crystal, symmetry, case, method, remark, result
HgZn3S2Te2, Cm, -, r²SCAN, -, theoretical bandgap 0.00 eV
FeMnCo2Ni8, "P-31m, no. 162", -, WC, -, magnetic moment per atom 1.15 μB per atom
NiP2, "Pnnm, no. 58", "Ag at the Ni position, x_Ag = 25%", PBEsol+DMFT, -, largest long-lived d-shell local moment in the paramagnetic state 0.049 Bohr magnetons; maximum instantaneous local moment of a d shell 1.042 Bohr magnetons
Cd7S6Se, "P1, no. 1", "In at the Cd position (site 4 of 7), 1 out of 14", GGA-PBEsol, -, energy of substitution 0.76 eV
IrPTe, "P21/c, no. 14", "(001) facet, 12.1 Å slab", N12-SX, -, theoretical bandgap 0.60 eV
Ag2Zn8Ga, C2/m, "(100) surface, 6.7 Å film", r²SCAN, -, density of states N(E) averaged over approximately EF ± 0.2 eV 0.257 states/eV per atom
AuInSn, "Cm, no. 8", "Zn at the In position (site 2 of 4), 1 out of 12", TM, -, density of states N(E) averaged over approximately EF ± 0.4 eV 0.376 states/eV per atom
MgAgSn, I4/mmm, "Pd substituting for Ag, 1 in 10", BEEF-vdW, -, density of states N(E) averaged over approximately EF ± 0.4 eV 0.372 states/eV per atom
Li2TlAsS4, "I-42m, no. 121", -, r²SCAN, -, CBM effective mass 1.03 m_e
SrPt2Zn4, "P42/mnm, no. 136", "(100) facet, 11.5 Å slab", GGA-PBEsol, -, work function φ 4.10 eV
CoPd4Al5, "P4/mmm, no. 123", -, GGA-PBEsol, -, magnetic moment per atom 0.05 μB per atom
LaPtPdIn, "P-6m2, no. 187", "(11-20) facet, 11.5 Å slab", optB88-vdW, doubtful: it includes the strain energy of another functional's geometry, surface energy γ 1.18 J m-2